Simulation summary

Within scalar-relativistic MP2, an isolated neutral Sr–Te atom pair (lowest state found, classical two-body scattering using the repulsive portion of V(R), COM collision energy) (remark: not checked against measurements) is found to have a transport cross section at 100 eV of 5.73 Å², a transport cross section at 300 eV of 3.47 Å², a transport cross section at 1000 eV of 1.88 Å² and a transport cross section at 3000 eV of 0.990 Å². an isolated neutral Cr–Ta atom pair (lowest state found, classical two-body scattering using the repulsive portion of V(R), COM collision energy) was studied in scalar-relativistic MP2 (remark: not checked against measurements; less sure, as one determinant describes the pair poorly; far from CCSD(T), as second order isn't enough), where its transport cross section at 100 eV equals 3.72 Å², its transport cross section at 300 eV equals 2.52 Å², its transport cross section at 1000 eV equals 1.49 Å² and its transport cross section at 3000 eV equals 0.816 Å². Within scalar-relativistic LDA, an isolated pair of neutral K and Pt atoms (lowest electronic state found, classical scattering by the repulsive part of the potential, by centre-of-mass energy) (remark: not checked against measurements) is found to have a transport cross section at 100 eV of 4.17 Å², a transport cross section at 300 eV of 2.67 Å², a transport cross section at 1000 eV of 1.49 Å² and a transport cross section at 3000 eV of 0.780 Å². an isolated neutral Zn–Sb atom pair (lowest state found, classical two-body scattering using the repulsive portion of V(R), COM collision energy) was studied in scalar-relativistic Hartree-Fock (remark: not checked against measurements), where its transport cross section at 100 eV equals 4.48 Å², its transport cross section at 300 eV equals 2.87 Å², its transport cross section at 1000 eV equals 1.59 Å² and its transport cross section at 3000 eV equals 0.833 Å². an isolated neutral Be–In atom pair (lowest state found, classical two-body scattering using the repulsive portion of V(R), COM collision energy) was studied in scalar-relativistic Hartree-Fock (remark: not checked against measurements), where its transport cross section at 100 eV equals 2.44 Å², its transport cross section at 300 eV equals 1.34 Å², its transport cross section at 1000 eV equals 0.581 Å² and its transport cross section at 3000 eV equals 0.241 Å². an isolated neutral Hg–Bi atom pair (lowest state found, classical two-body scattering using the repulsive portion of V(R), COM collision energy) was studied in scalar-relativistic LDA (remark: not checked against measurements), where its transport cross section at 100 eV equals 6.26 Å², its transport cross section at 300 eV equals 4.22 Å², its transport cross section at 1000 eV equals 2.50 Å² and its transport cross section at 3000 eV equals 1.44 Å². Within scalar-relativistic ωB97M-V, an isolated neutral Cl–Os atom pair (lowest state found, classical two-body scattering using the repulsive portion of V(R), COM collision energy) (remark: not checked against measurements) is found to have a transport cross section at 100 eV of 4.05 Å², a transport cross section at 300 eV of 2.58 Å², a transport cross section at 1000 eV of 1.40 Å² and a transport cross section at 3000 eV of 0.719 Å². an isolated neutral Kr–Zr atom pair (lowest state found, classical two-body scattering using the repulsive portion of V(R), COM collision energy) was studied in scalar-relativistic ωB97M-V (remark: not checked against measurements), where its transport cross section at 100 eV equals 5.08 Å², its transport cross section at 300 eV equals 3.06 Å², its transport cross section at 1000 eV equals 1.58 Å² and its transport cross section at 3000 eV equals 0.827 Å². an isolated pair of neutral Cu and Hg atoms (lowest electronic state found, classical scattering by the repulsive part of the potential, by centre-of-mass energy) was studied in scalar-relativistic ωB97M-V (remark: not checked against measurements), where its transport cross section at 100 eV equals 4.70 Å², its transport cross section at 300 eV equals 3.00 Å², its transport cross section at 1000 eV equals 1.68 Å² and its transport cross section at 3000 eV equals 0.941 Å². an isolated neutral B–Rh atom pair (lowest state found, classical two-body scattering using the repulsive portion of V(R), COM collision energy) was studied in scalar-relativistic r2SCAN (remark: not checked against measurements), where its transport cross section at 100 eV equals 2.25 Å², its transport cross section at 300 eV equals 1.34 Å², its transport cross section at 1000 eV equals 0.620 Å² and its transport cross section at 3000 eV equals 0.269 Å². Within scalar-relativistic r2SCAN, an isolated pair of neutral Zn and Ba atoms (lowest electronic state found, classical scattering by the repulsive part of the potential, by centre-of-mass energy) (remark: not checked against measurements) is found to have a transport cross section at 100 eV of 4.64 Å², a transport cross section at 300 eV of 2.89 Å², a transport cross section at 1000 eV of 1.63 Å² and a transport cross section at 3000 eV of 0.862 Å². an isolated neutral Rh–Cd atom pair (lowest state found, classical two-body scattering using the repulsive portion of V(R), COM collision energy) was studied in scalar-relativistic ωB97M-V (remark: not checked against measurements), where its transport cross section at 100 eV equals 5.17 Å², its transport cross section at 300 eV equals 3.30 Å², its transport cross section at 1000 eV equals 1.86 Å² and its transport cross section at 3000 eV equals 1.03 Å².